Simulation summary

Rb2U2HfTe6 (C2/m) by r2SCAN+rVV10 → DOS at EF with SOC 0.13 per eV per atom